- CuTa7C8 (No. 225): DFT (r2SCAN) ΔH_f -0.40 eV/atom
- KRh4Ga2Bi2 (P4/mmm): DFT (r2SCAN) ΔH_f -0.48 eV/atom
- InLa4CsTe4 (No. 166): r²SCAN+rVV10 ΔH_f -1.53 eV/atom
- Be2SiC2 (No. 185): DFT (r2SCAN) ΔH_f -0.20 eV/atom
- ZrInN2 (No. 166), no spin: DFT (r2SCAN) ΔH_f -0.77 eV/atom
- Zn3AsTe2 (No. 36): DFT (r2SCAN) ΔH_f -0.35 eV/atom
- FeScB2 (No. 62): DFT (r2SCAN) ΔH_f -0.59 eV/atom
- Zn2NbTiZr8Sb4 (No. 5): r²SCAN+rVV10 ΔH_f -0.60 eV/atom
- Bi4S3F6 (No. 220): DFT (r2SCAN) ΔH_f -1.51 eV/atom
- In7GdSe20 (No. 4): r²SCAN+rVV10 ΔH_f -0.54 eV/atom
- double perovskite strontium magnesium molybdate (No. 87): DFT (r2SCAN) ΔH_f -2.90 eV/atom
- HfLaN2 (No. 166): DFT (r2SCAN) ΔH_f -1.79 eV/atom